## amorphous Ga-Zn oxide (Ga:Zn = 1:2), Zn atom (bonded to 4 O; 2.89 Å from the defect) at interstitial H (charge -1; as H on metal; nearest metals Zn at 1.6 Å, Zn at 2.0 Å, Zn at 2.7 Å, Zn at 2.9 Å and Zn at 3.0 Å)
r2SCAN results
remark: such values missed their lab check; a learned potential made the glass; usually not the lowest form at this charge; includes a lasting rearrangement of the glass
C_Q (e²qQ/h) of ⁶⁷Zn: 23.1 MHz
EFG asymmetry parameter η: 0.81

## amorphous oxide of Ga and Zn in the atomic ratio 1:1, Zn atom (bonded to 5 O; to 4 O without the defect; 3.98 Å from the defect) at interstitial H (charge -1; as H on metal; nearest metals Zn at 1.7 Å, Zn at 1.8 Å, Ga at 3.0 Å, Ga at 3.1 Å and Ga at 3.1 Å)
HSE06 on r2SCAN geometries results
remark: such values missed their lab check; a learned potential made the glass; usually not the lowest form at this charge
C_Q (e²qQ/h) of ⁶⁷Zn: -31.1 MHz

## amorphous oxide of Ga and Zn in the atomic ratio 1:5, Zn atom (bonded to 4 O; 3.92 Å from the defect) at interstitial H (charge -1; as a hydroxyl; nearest metals Ga at 2.4 Å, Zn at 2.4 Å, Zn at 2.8 Å, Zn at 3.0 Å and Zn at 3.1 Å)
r2SCAN results
remark: such values missed their lab check; a learned potential made the glass; metals trap two of the electrons, and in HSE06 such forms are almost never as stable as charge +1; includes a lasting rearrangement of the glass; the sign means little, as η is near 1
C_Q (e²qQ/h) of ⁶⁷Zn: -17.1 MHz
EFG asymmetry parameter η: 0.99

## amorphous oxide of In and Zn in the atomic ratio 1:2, Zn atom (bonded to 4 O; 2.65 Å from the defect) at interstitial H (charge -1; as a hydroxyl; nearest metals Zn at 2.2 Å, Zn at 2.4 Å, Zn at 2.5 Å, Zn at 2.5 Å and Zn at 2.6 Å)
LAK on r2SCAN geometries results
remark: such values missed their lab check; a learned potential made the glass; it may ionize in a larger cell; metals trap two of the electrons, and in HSE06 such forms are almost never as stable as charge +1; includes a lasting rearrangement of the glass
C_Q (e²qQ/h) of ⁶⁷Zn: -14.6 MHz

## amorphous oxide of In and Zn in the atomic ratio 1:5, Zn atom (bonded to 4 O at 1.94 to 2.07 Å), sample 5, generated by quenching, no defect introduced
HSE06 on r2SCAN geometries results
remark: such values missed their lab check; a learned potential made the glass
C_Q (e²qQ/h) of ⁶⁷Zn: 15.1 MHz

## amorphous oxide of In and Zn in the atomic ratio 5:1, Zn atom (bonded to 5 O; to 4 O without the defect; 3.47 Å from the defect) at interstitial H (charge -1; as a hydroxyl; nearest metals In at 2.6 Å, In at 2.7 Å, In at 2.7 Å, In at 3.0 Å and In at 3.1 Å)
r2SCAN results
remark: such values missed their lab check; a learned potential made the glass; it may ionize in a larger cell; metals trap two of the electrons, and in HSE06 such forms are almost never as stable as charge +1; includes a lasting rearrangement of the glass
C_Q (e²qQ/h) of ⁶⁷Zn: 24.1 MHz
EFG asymmetry parameter η: 0.88

## amorphous oxide of In and Zn in the atomic ratio 2:1, Zn atom (bonded to 4 O at 1.95 to 2.05 Å), sample 5, generated by quenching, no defect introduced
HSE06 on r2SCAN geometries results
remark: such values missed their lab check; a learned potential made the glass
C_Q (e²qQ/h) of ⁶⁷Zn: 13.0 MHz

## amorphous 2:1:3 indium-gallium-zinc oxide, Zn atom (bonded to 3 O and 1 H; to 4 O without the defect; 1.68 Å from the defect) at an O vacancy holding one H (charge -1; as H on metal; the missing O was bonded to 1 In and 3 Zn; nearest metals In at 1.6 Å, Zn at 2.0 Å, Zn at 2.0 Å, Zn at 2.2 Å and Zn at 3.1 Å)
r2SCAN results
remark: such values missed their lab check; a learned potential made the glass; it may ionize in a larger cell; metals trap two of the electrons, and in HSE06 such forms are almost never as stable as charge +1
C_Q (e²qQ/h) of ⁶⁷Zn: 30.5 MHz
EFG asymmetry parameter η: 0.21

## amorphous 1:3:6 indium-gallium-zinc oxide, Zn atom (bonded to 4 O; 2.86 Å from the defect) at an O vacancy (charge +2; the missing O was bonded to 4 Zn; nearest metals Zn at 2.1 Å, Zn at 2.6 Å, Zn at 2.8 Å, Zn at 2.9 Å and Ga at 3.5 Å)
HSE06 on r2SCAN geometries results
remark: such values missed their lab check; a learned potential made the glass
C_Q (e²qQ/h) of ⁶⁷Zn: 35.8 MHz